DFT results

## a-Al2O3 with an OH site density of 7.2 sites/nm², reaction O-H* + Ta(NMe2)5 → O-Ta(NMe2)4* + HNMe2 (Ta(NMe2)5 = pentakis(dimethylamido)tantalum), 1.11 nm² cell, gas at 10 Pa
transition-state theory on HSE06-D3(BJ)//r2SCAN+rVV10 results
remark: r2SCAN+rVV10 missed its lab check on sticking probabilities; one patch of a glass that a learned potential made; other bonds change too; the slab has a lower form
log10 of the reverse rate constant in s⁻¹ (250 °C): 4.6
log10 of the reaction probability per collision (250 °C): 0.0

## W(110) (clean surface), reaction MoOCl4 → MoOCl3* + Cl* at a full inhibitor layer of butanethiol (bound by BuSH → C4H9* + S* + ½ H2; 2.7 per nm²), less one molecule per cell,, 1.48 nm² cell, gas at 10 Pa
transition-state theory on r2SCAN+rVV10 results
remark: not checked against measurements; other bonds change too; with estimated vibrations
log10 of the reverse rate constant in s⁻¹ (400 °C): 7.8

## bare Mo(110), reaction InMe3 → InMe2* + Me* (InMe3 = trimethylindium) at a full inhibitor layer of butanethiol (bound by BuSH → C4H9S* + ½ H2; 5.9 per nm²), less one molecule per cell,, 1.54 nm² cell, gas at 10 Pa
transition-state theory on r2SCAN+rVV10 results
remark: not checked against measurements; from a constrained structure, not a true saddle; other bonds change too; the inhibitors move aside, over an unknown barrier; the top may be a constrained point on the way into the layer; with estimated vibrations
log10 of the reverse rate constant in s⁻¹ (250 °C): -3.5

## Ru(0001) (clean surface), reaction Ru(cymene)(chd) → Ru(cymene)* + chd* (Ru(cymene)(chd) = (1,3-cyclohexadiene)(p-cymene)ruthenium), 1.01 nm² cell, gas at 10 Pa
transition-state theory on optB88-vdW//r2SCAN+rVV10 results
remark: r2SCAN+rVV10 missed its lab check on sticking probabilities; a higher saddle may lie on the way; crowded by its periodic images
log10 of the reverse rate constant in s⁻¹ (250 °C): -1.9
log10 of the reaction probability per collision (250 °C): 0.0

## bare TiN(100), reaction [C6H18NSi2]* + MoO2Cl2 → Cl* + [C6H18NSi2]MoO2Cl* at a full inhibitor layer of hexamethyldisilazane (bound by SiMe3(NHSiMe3) → Si2C6H18N* + ½ H2; 1.7 per nm²), 1.78 nm² cell, gas at 10 Pa
transition-state theory on r2SCAN+rVV10 results
remark: not checked against measurements; a lower path may exist; from a constrained structure, not a true saddle; in the adsorbed product the ligand only bridges to the surface; its electronic state is in doubt; the top may be a constrained point on the way into the layer; with estimated vibrations
log10 of the reverse rate constant in s⁻¹ (400 °C): -4.5

## amorphous HfO2 with 6.7 OH per nm², reaction [C4H9S]* + HfI4 → I* + [C4H9S]HfI3 at a full inhibitor layer of butanethiol (bound by BuSH + OH* → C4H9S* + H2O; 3.3 per nm²), 1.19 nm² cell, gas at 10 Pa
transition-state theory on r2SCAN+rVV10 results
remark: not checked against measurements; from a constrained structure, not a true saddle; in the adsorbed product the ligand only bridges to the surface; one patch of a glass that a learned potential made; with estimated vibrations
log10 of the reverse rate constant in s⁻¹ (250 °C): 8.8

## β-Si3N4(0001) with 6.0 OH and 6.0 NH per nm², carrying the product of O-H* + Ru(EtCp)2 → O-Ru(EtCp)* + EtCpH, reaction Ru(EtCp)* + H2 → RuH(EtCp)* + H* (with that H on an atom that held the fragment), 1.50 nm² cell, gas at 10 Pa
transition-state theory on ωB97M-V//r2SCAN+rVV10 results
remark: not checked against measurements; the slab has a lower form
log10 of the reverse rate constant in s⁻¹ (250 °C): 7.8

## a-SiO2 with an OH site density of 4.1 sites/nm², reaction O-H* + SiH(NMe2)3 → O-SiH(NMe2)2* + HNMe2 (SiH(NMe2)3 = tris(dimethylamino)silane) at a full inhibitor layer of (dimethylamino)trimethylsilane (bound by SiMe3(NMe2) + H* → SiC3H9* + C2H7N; 2.8 per nm²), 1.45 nm² cell, gas at 10 Pa
transition-state theory on rev-vdW-DF2//r2SCAN+rVV10 results
remark: not checked against measurements; a higher saddle may lie on the way; an unconfirmed saddle; one patch of a glass that a learned potential made; the by-product is still bonded; the slab has a lower form; with estimated vibrations
log10 of the reverse rate constant in s⁻¹ (250 °C): 8.2

## bare Cu(111), reaction RuO4 → RuO3* + O* at a full inhibitor layer of butanethiol (bound by BuSH → C4H9S* + ½ H2; 6.1 per nm²), 1.48 nm² cell, gas at 10 Pa
transition-state theory on rev-vdW-DF2//r2SCAN+rVV10 results
remark: not checked against measurements; from a constrained structure, not a true saddle; includes a rearrangement of the surface; the inhibitors move aside, over an unknown barrier; the top may be a constrained point on the way into the layer; with estimated vibrations
log10 of the reverse rate constant in s⁻¹ (250 °C): -5.4
log10 of the reaction probability per collision (250 °C): -11.3